TeS2 in P41212, No. 92 / optPBE-vdW / energy at which optical absorption first reaches 10 per micrometre 1.424 eV / optical reflectivity at a wavelength of 589 nm 43.78 % / refractive index at a wavelength of 589 nm 4.252 / k (589 nm) 1.634 / refractive index at a wavelength of 193 nm 1.281 / k (193 nm) 1.195